formula, space group, system, method, remark, result
C dangling bond (backed by three C) near the SiO2/diamond(111) interface, -, 0.9 Å into the diamond from interface 1, HSE06, one site in one model; this method failed its lab check on Si and SiC, "transition level above valence band of diamond (+1/0) 0.01 eV; transition level below conduction band of diamond (+1/0) 5.28 eV; +1/0 trap level above the valence band edge of amorphous SiO2 3.66 eV; thermodynamic transition level (+1/0), energy below the conduction band minimum of amorphous SiO2 3.81 eV; transition level above valence band of diamond (0/-1) 3.21 eV; transition level below conduction band of diamond (0/-1) 2.08 eV"
uncovered (10-10) face of ZnO in the wurtzite structure, -, "reaction MeOH → OMe* + H* (dissociative adsorption), 1.34 nm² simulation cell", rev-vdW-DF2//r2SCAN+rVV10, not checked against measurements, "adsorption energy before reaction (negative if bound) -1.28 eV; reaction energy from separated reactants to product -0.84 eV; ΔE_rxn from the separated reactants to the product, at the most favourable site found -1.16 eV"
CH3CH(CH3)OH adsorbed on Ru(0001) precovered with 1.9 (Cp) per nm², -, 1.59 nm² cell, rev-vdW-DF2, this method missed its lab check on clean surfaces; the clean surface's cell may differ in width, coverage-induced change in adsorption energy from the clean surface (positive if weaker) 0.20 eV
NO on clean monoclinic HfO2(001), -, "adsorbed as the whole molecule, 0.95 per square nanometre", HSE06-D3//r2SCAN+rVV10, "not checked against measurements; the surface is metastable, as it has a lower form; a bond of the surface opens", adsorbate binding energy E_b (more negative = stronger binding) -1.09 eV
cubic BAs (boron arsenide), F-43m, "sheared along [100] on (001), cell otherwise free to relax", PBEsol, not checked against measurements, critical engineering shear strain at the stress peak 35 %
θ-Al2O3, C2/m, "Hf on Al's site next to Mg on Al's site, charge +1, spin 1/2, on the Al site with 6 O at a mean 1.93 Å and the Al site with 6 O at a mean 1.93 Å, about C1 symmetry, nucleus: O with 3 Al at 1.77 to 1.87 Å, 2.6 Å from the atom with the most spin", DD-PBE0 on HSE06 geometries, "HSE06, which gave the structure, may spread the hole too far", isotropic hyperfine parameter a for ¹⁷O -13.4 MHz; A_dip(¹⁷O) (A∥ = A_iso + 2A_dip) -9.92 MHz; e²qQ/h for ¹⁷O 4.01 MHz; local spin population from Voronoi analysis 0.053 electrons
"a-InGaZnO4 (low density, 5.53 g/cc)", -, "Ga atom (neighbours O at 1.82, 1.83 and 1.87 Å; H at 1.64 Å; nearest metal Ga at 3.11 Å; 1.64 Å from the defect) at an O vacancy holding two H (charge 0; as two H on metals; the missing O was bonded to 3 In and 1 Ga; nearest metals Ga at 1.9 Å, In at 2.3 Å, In at 2.4 Å, In at 2.8 Å and Zn at 3.3 Å)", HSE06 ΔSCF on r2SCAN geometries, not checked against measurements; a learned potential made the glass; includes a lasting rearrangement of the glass, ΔE_B(Ga 2p) with respect to the pristine-film Ga average -0.12 eV
clean tantalum (110) surface, -, "ordered monolayer of the alkyne C12H5F17 (R-C≡CH → RCC* + ½ H2, R = 1H,1H,2H,2H-perfluorodecyl)", BEEF-vdW on rev-vdW-DF2 geometries, "not checked against measurements; a small difference, which magnifies errors", "incremental reaction energy per added molecule (2.61 → 3.26 nm⁻², negative if exothermic) -5.2 eV; incremental reaction energy per added molecule (3.26 → 3.72 nm⁻², negative if exothermic) -3.6 eV"
amorphous Ga2O3, -, "O atom (bonded to 3 Ga; 3.34 Å from the defect) at interstitial H (charge -1; as a hydroxyl; nearest metals Ga at 2.5 Å, Ga at 2.6 Å, Ga at 3.1 Å, Ga at 3.1 Å and Ga at 3.2 Å)", r²SCAN, "not checked against measurements; a learned potential made the glass; metals trap two of the electrons; includes a lasting rearrangement of the glass; without the cell's charged background, about 0.2 eV higher per unit of positive charge; with the core hole its sign may differ", initial-state O 1s binding energy relative to the average for oxygen in the defect-free film -0.15 eV; initial-state chemical shift of the O 1s XPS binding energy from the same atom's defect-free value -0.07 eV
hexagonal TaN (tantalum nitride), P-6m2, "bound Ar–vacancy pair, with the vacancy on the Ta site,", PBEsol on rescaled r2SCAN geometries, "not checked against measurements; the small cell strains the interstitial, raising its energy; a lower, broken-up form of the interstitial isn't counted", base-10 logarithm of the number of vacancies per host atom needed to bind half of the argon atoms at 100 °C -136.5; base-10 logarithm of the number of vacancies per host atom needed to bind half of the argon atoms at 400 °C -75.6; base-10 logarithm of the number of vacancies per host atom needed to bind half of the argon atoms at 800 °C -47.4
LiTaO3, R3c, "LiNbO3-type structure, in biaxial tension in (11-20), equal strains in the plane, free along its normal", r²SCAN, past the first instability in r2SCAN, relative volume change at 8% biaxial strain 12.2 %; relative volume change at 10% biaxial strain 15.6 %; relative volume change at 12% biaxial strain 18.4 %; relative volume change at 14% biaxial strain 20.8 %; relative volume change at 15.2% biaxial strain 22.6 %; relative volume change at 16% biaxial strain 23.6 %
beta-silicon carbide, -, "Mg substitutional on Si (Mg_{Si}), 3C polytype, charge +1, spin 3/2, about Td symmetry, nucleus: Si with 4 C at 1.86 to 1.89 Å, 1.86 Å from the atom with the most spin, mean of 12 alike", r2SCAN on HSE06 geometries, the isotropic part lacks core polarization, isotropic hyperfine constant a(²⁹Si) 7.91 MHz; ²⁹Si anisotropic HFCC A_aniso (A∥ = A_iso + 2A_aniso) -0.42 MHz
F loss from TaF5* to give TaF4* and F* on the Si-terminated (10-12) facet of TaSi2 already carrying 7.9 Cl adatoms per nm², -, periodic surface cell of 1.53 square nanometres, rev-vdW-DF2, "this method missed its lab check on clean surfaces' barriers; the surface itself rearranges; counts from the reactant's rearranged layer; the top may be too high, as its layer is in a higher form than the reactant's; may include a further rebuilding of the surface", transition-state energy relative to the gas-phase reactant 1.35 eV
wurtzite gallium nitride, P63mc, "B–As complex (B_{Ga}–As_{N}), charge +2, C1 symmetry, local vibrational mode: the 3rd highest of 8, mostly of atoms other than the defect's B", r²SCAN, may lie within the host's longitudinal optical band, harmonic vibrational frequency shift on substituting ¹⁰B for the defect's ¹¹B 3.5 cm^-1
(0001) LaF3, -, "ligand transfer F* + B(NMe2)3 → NMe2* + BF(NMe2)2, which hands NMe2 to a top La atom (originally bonded to 9 F), in-plane supercell area: 1.33 nm2", rev-vdW-DF2//r2SCAN+rVV10, r2SCAN+rVV10 missed its lab check on barriers; a higher saddle may lie on the way; a lower path may exist; other bonds change too, "activation barrier relative to the adsorbed state 1.72 eV; E_TS relative to the separated reactants 1.08 eV; reverse activation energy from the adsorbed products 0.21 eV; max_(i<j) (E_j − E_i) along the reaction path, including desorption 1.86 eV"
"Ti(NMe2)4 adsorbed on Si0.5Ge0.5(100), with OH on each dimer's Si and H on its Ge, on alternate sides of the row", -, "adsorbed as the whole molecule, 0.82 per square nanometre", r2SCAN+rVV10, one random arrangement of the alloy, adsorbate net charge from Bader analysis 0.09 e; change in vacuum level on adsorption -0.62 eV
AlN(0001) with 2.0 × 10¹⁴ HF/cm² adsorbed on an initial termination of 75% Al–NH2 and 25% Al–NH3, -, in-plane supercell area: 1.00 nm2, r2SCAN+rVV10, the polar slab has an unscreened field, "pre-modification mean Bader charge of surface Al that becomes bonded to 1 added F 2.50 e; post-modification mean Bader charge of surface Al bound to 1 added F 2.53 e; d_bb(Al–N), mean over intact back bonds, before modification, surface Al bonded to 1 added F 1.886 Å; d_bb(Al–N), mean over intact back bonds, after modification, surface Al bonded to 1 added F 1.878 Å"
Cu, Fm-3m, "randomly placed In atoms on Cu sites, 5.8 per 100 lattice sites", PBEsol, -, smallest nearest-neighbour separation between indium atoms 2.82 Å; minimum In–Cu nearest-neighbor distance 2.52 Å; smallest nearest-neighbour separation between copper atoms 2.41 Å
the intermediate in the aqueous cleavage of the W-O bond of WO2(OH)-OWO2OH (a cluster model of WO3) by F⁻, -, "2 further explicit waters, etchant at 1 mol/L, a path on which the metal first binds the new group; at this point: with the bond whole and a new group other than water on the metal", ωB97M-V/SMD//B3LYP-D4, -, "W-O WBO (bond to leaving group) 0.73; IAO charge on the central W atom 2.10 e; partial charge on the leaving oxygen from intrinsic atomic orbital analysis -0.84 e; WBI(W–F, new bond) 0.59"
tetragonal Ru2Al3, I4/mmm, "chemical (antisite) disorder, Bragg–Williams order parameter 0.75, with 1 for perfect order and 0 for complete disorder, initialized ferromagnetically", PBEsol, relaxed without spin, "RMS atomic displacement from lattice sites 0.18 Å; maximum principal strain relative to the perfect crystal at equal volume, in any cell, ±2 percentage points 2.4 %"
ZnTe, F-43m, "S on Te's site at the Zn core of the 30° Shockley partial, Burgers vector 1/6⟨112⟩, line along ⟨110⟩, glide plane (111), core structure: glide set, unreconstructed, one defect per 17.3 Å of line", HSE06 on r2SCAN geometries, the same calculation in r2SCAN missed its lab check in Si, "segregation energy to the dislocation with E_F at VBM + 0.5 eV, sign chosen so that positive means attraction 0.20 eV; segregation energy to the dislocation with E_F at VBM + 1.39 eV, sign chosen so that positive means attraction 0.23 eV"
"Si(100)-(2×1), with one H on each dimer atom", -, "band of the bend of SiH bonded to three Si (6 modes per cell) at the reacting site before the step Si-H* + CoCp2 → Si-C5H5* + CoH(C5H5), 1.2 nm² cell", rev-vdW-DF2, -, harmonic vibrational frequency (intensity-weighted average) 591 cm^-1
the reaction SiH3CH3* → CH3* + SiH3* on Si-terminated tetragonal MoSi2(112) precovered with 9.7 CO per nm², -, 1.24 nm² cell, harmonic transition-state theory on r2SCAN+rVV10//rev-vdW-DF2, "the same calculation in rev-vdW-DF2 missed its lab check on clean surfaces' barriers; the layer has a lower arrangement that the search missed; the barrier may be too high, as the path starts above the reactants' lowest state; the surface itself rearranges; counts from the reactant's rearranged layer; the top may be too high, as its layer is in a higher form than the reactant's; may include a further rebuilding of the surface; only an estimate, as no saddle converged", "log₁₀ of the reaction probability per gas-surface collision at 300 °C, without blocking by the layer -26.0"
monoclinic Al7BN8, Cm, "Fe substitutional on B (Fe_{B}), ordered alloy", DD-RSH-CAM, less sure for a partly filled d or f shell; this method missed its lab check, charge-state transition level (0/+1) referenced to the VBM 0.30 eV; charge-state transition level (0/+1) under the CBM 5.60 eV; charge-state transition level (-1/0) referenced to the VBM 3.59 eV; charge-state transition level (-1/0) under the CBM 2.30 eV
otherwise H-covered InN(0001), -, "reaction H2O(g) + CH3* → OH* + CH4(g) (exchange with a surface group; the molecule's H atom bonds to the surface group's C atom, and the rest of the molecule stays on the surface) at a surface In atom, H on three top atoms in four, a neighbouring In bears H, 1.30 nm² cell", RPBE//r2SCAN+rVV10, not checked against measurements, activation barrier relative to the adsorbed state 0.80 eV; TS energy vs. separated reactants 0.31 eV; reverse activation energy from the adsorbed products 0.69 eV
non-crystalline In–Ga–Zn oxide with [In]:[Ga]:[Zn] = 1:1:4, -, "O atom (of a hydroxyl; neighbours Zn at 2.01 Å (which has 4 O), Zn at 2.06 Å (3 O), Zn at 2.08 Å (5 O); H at 1.025 Å; 1.03 Å from the defect) at interstitial H (charge -1; as a hydroxyl; nearest metals Zn at 2.3 Å, Zn at 2.5 Å, Zn at 2.5 Å, Zn at 2.6 Å and Zn at 2.9 Å)", HSE06 ΔSCF on r2SCAN geometries, "a learned potential made the glass; metals trap two of the electrons, and in HSE06 such forms are almost never as stable as charge +1; includes a lasting rearrangement of the glass; without the cell's charged background, about 0.2 eV higher per unit of positive charge", ΔE_B(O 1s) with respect to the pristine-film O average 0.96 eV
OsSi, Pm-3m, "free-standing 0.87 nm diameter [111] nanowire, 24 atoms per repeat, as Os12Si12", r²SCAN, another spin state competes, density of states at the Fermi level 0.881 states/(eV atom)
S on N's site with added H near the interface of Si3N4 on the polar faces of GaN, -, "depth 3.9 Å in the GaN, Ga-polar (0001) face against Si3N4, interface 1", r²SCAN, one site in one model; the same calculation in HSE06 missed its lab check, +2/0 trap level above the GaN valence band edge 2.03 eV
reaction Cu(hfac)(vtms)* → Cu(vtms)* + hfac* on Al-terminated θ-CuAl2(001) precovered with 1.6 hfac per nm², -, "1.83 nm² cell, hfac: hexafluoroacetylacetonate, vtms: vinyltrimethylsilane, SiC5H12", harmonic transition-state theory on r2SCAN+rVV10//rev-vdW-DF2, "the same calculation in rev-vdW-DF2 missed its lab check on clean surfaces' barriers; the layer rearranges into a higher form than its reference, and a lower one may exist; may be too fast, as any rise to the separated fragments isn't counted", "log₁₀ of the reaction probability per gas-surface collision at 300 °C, without blocking by the layer 0.0"
amorphous gallium-zinc oxide (2:1 Ga:Zn), -, "Ga atom (bonded to 4 O; 2.64 Å from the defect) at interstitial H (charge +1; as a hydroxyl; nearest metals Ga at 2.4 Å, Ga at 2.4 Å, Ga at 2.6 Å, Ga at 2.9 Å and Ga at 2.9 Å)", r²SCAN, such values missed their lab check; a learned potential made the glass; includes a lasting rearrangement of the glass, NQCC C_Q for Ga-71 13.2 MHz; asymmetry parameter of the nuclear quadrupole interaction 0.77
monoclinic zirconia, -, "vanadium substitutional on Zr, charge -2, spin 3/2, about C1 symmetry, nucleus: O with 3 Zr at 2.08 to 2.15 Å, 2.71 Å from the atom with the most spin", PBEsol on HSE06 geometries, -, isotropic hyperfine parameter a for ¹⁷O -7.09 MHz; A_dip(¹⁷O) (A∥ = A_iso + 2A_dip) -0.91 MHz; e²qQ/h for ¹⁷O 1.44 MHz; local spin population from Voronoi analysis 0.031 electrons
low-cristobalite SiO2(101) (single-silanol coverage: 4.9 nm⁻²), -, "band of the bend of SH bonded to Hf (mixed with the torsion of OH bonded to Si; one mode per cell) at the reacting site after the step O-HfBr3* + H2S → O-HfBr2(SH)* + HBr (earlier: HfBr4 binds at O-H and loses Br as HBr), slab model with a cell area of 1.6 nm²", HSE06-D3(BJ), not checked against measurements; the product may have lower forms, out-of-plane IR intensity per cell 0.5 km/mol